DFT results

BaAlBrCl₄ (C2/m)
functional: HSE06
calculated bandgap: 5.37 eV

Sc₃Cu₂In₄ (C2/m)
functional: r2SCAN
calculated bandgap: 0.00 eV

Na2MgMn2O6 (R-3)
functional: r²SCAN+U
calculated bandgap: 2.68 eV

MgHf₄Rh₅ (P4/mmm)
functional: r2SCAN
calculated bandgap: 0.00 eV